Calculated properties

- intermetallic MgIrZn$_2$(100) surface (I4/mmm), 3.8 Å film: r2SCAN surface energy σ 1.19 J/m^2
- trititanium aluminide (Ti$_3$Al) (I4/mmm), (100)-oriented surface, 5.9 Å film: EAM (force field) surface energy σ 1.30 J/m^2
- Mn2CoGe (F-43m), Pd substituting for Ge, 1 in 8: r2SCAN density of states N(E) averaged over approximately E$_F$ ± 0.4 eV 0.403 states/eV per atom, DOS spin polarization near E$_F$ 6.63 %, net spin magnetic moment per cell 68 Bohr magnetons, largest on-site spin moment 3.750 Bohr magnetons
- AgAl7 (R-3m): HSE06 density of states N(E) averaged over approximately E$_F$ ± 0.4 eV 0.310 states/eV per atom
- orthorhombic barium strontium zinc phosphide (BaSrZnP2) (Cmc21), (100) surface plane, film thickness 8.5 Å: PET-MAD-S 1.6 (machine-learned potential) surface energy σ 0.88 J/m^2
- Al7GeC4O4 (C2/m), far pair: PET-MAD-S 1.6+D3(BJ) (machine-learned potential) pairwise interaction energy ΔE$_{int}$ (positive = repulsive) 0.652 eV
- scandium gallium oxide (Sc$_3$GaO) (Cmcm): PBEsol bulk modulus B$_0$ 108 GPa
- strontium magnesium fluoride (SrMg$_2$F$_6$) (P$\bar{3}$1m), cadmium atom occupying a magnesium lattice site (CdMg), 1 in 6: HSE06 calculated largest eigenvalue gap in the neighborhood of the Fermi level 7.855 eV, calculated HOMO-LUMO gap 7.855 eV
- strontium copper arsenide (SrCuAs) (P6$_3$/mmc), (11$\bar{2}$0)-oriented surface, 8.4 Å film: PBEsol ionisation energy 3.47 eV
- Y4ScAu5 (P4/mmm), (110) surface, 4.9 Å film: r2SCAN nearest-neighbor distance averaged over all atoms 2.851 Å, slab thickness d between the centres of the outermost atoms 2.575 Å, minimum distance between any two atoms 2.710 Å
- V11Fe (Immm), (001) surface, 6.2 Å film: HISS work function φ 5.05 eV
- InAl3PAs3 (P3m1), (11-20) surface, 8.1 Å film: r2SCAN calculated bandgap energy 1.97 eV
- chromium diphosphide (CrP$_2$), thin (100)-oriented layer, about 7 Å thick: PBEsol density of states N(E) averaged over approximately E$_F$ ± 0.2 eV 0.566 states/eV per atom
- scandium cobalt hydride (ScCoH$_3$) (Cmcm), (100)-oriented surface, 3.4 Å film: PBEsol slab thickness d between the centres of the outermost atoms 2.490 Å, minimum distance between any two atoms 1.571 Å
- intermetallic WMo$_4$Al (P$\bar{1}$): r2SCAN cell parameter a 3.145 Å, b-axis length 5.190 Å, cell parameter along the c axis 6.315 Å, theoretical density 10.62 g/cc, nearest-neighbor distance averaged over all atoms 2.688 Å, average distance from Al to its 14 nearest neighbors 2.914 Å
- Pd8AuSn2 (Immm), (010) surface, 10.8 Å film: HSE06 work function φ 4.79 eV